{"compound": "LuI2", "space_group": "No. 164", "method": "r²SCAN+rVV10", "net magnetic moment [μB per atom]": 0.0}
{"compound": "Li2GdPt2As2", "space_group": "R-3m", "method": "r²SCAN", "volume [Å³ per atom]": 18}
{"compound": "Na3Zn2SbO6", "space_group": "No. 12", "method": "r²SCAN", "density [g/cm³]": 5.21, "energy above competing phases [meV/atom]": -14, "cohesive energy [eV/atom]": 3.93}
{"compound": "MgGe2N2", "space_group": "No. 164", "method": "r²SCAN+rVV10", "density [g/cm³]": 4.87, "cohesive energy [eV/atom]": 4.18}
{"compound": "AgNbSe2", "space_group": "No. 186", "method": "r²SCAN+D4", "formation energy [eV per atom]": -0.7}
{"compound": "Co2Ni7H3", "space_group": "No. 162", "method": "r²SCAN", "formation energy [eV per atom]": 0.0}
{"compound": "BiSbO3", "space_group": "No. 109", "method": "GGA-PBE", "density [g/cm³]": 6.67, "energy above competing phases [meV/atom]": 23, "cohesive energy [eV/atom]": 4.14}
{"compound": "UWC2", "space_group": "No. 62", "method": "the free ion's multiplets", "free f ion's effective moment at 300 K [μB]": 3.7}